With r2SCAN on r2SCAN+rVV10 geometries, we obtain for a freestanding (110)-oriented tetragonal HfO<sub>2</sub> (P42/nmc) thin film with a thickness of 2 cation layers (indexed on a 3.6 × 3.6 × 5.2 Å cell, with 2 H2O taken up on each face per 26 Å² cell) (remark: the same calculation in r2SCAN+rVV10 missed its lab check; the bare film was held to its symmetry) an energy change from the bare film (per H2O taken up, negative if favorable) of -2.603 eV.